Calculated properties

Task: estimate the r²SCAN result for a neutral Ge vacancy in Sr2Rh5Ge4 (space group Fmmm) (33-atom cell).
Answer: density of states within about 0.4 eV of the Fermi energy 0.364 states/eV per atom

Task: estimate the r²SCAN result for Hg substituting for In (site 1 of 3) in In6GaAs7 (space group I-4m2) (1 in 12).
Answer: substitution energy E_sub 1.55 eV

Q: What does SCAN give for AlInSe3 (space group Cmc21, orthorhombic)?
A: The theoretical band gap Eg is 1.55 eV.

Task: estimate the PET-OMat-S (machine-learned potential) result for Ni2PdSc3 (space group P4/mmm, tetragonal).
Answer: C44 45.40 GPa, VRH Poisson's ratio 0.344, polycrystalline P-wave velocity 5.075 km/s, transverse elastic wave velocity in the polycrystal 2.472 km/s and Debye temperature from elastic wave velocities 323.9 K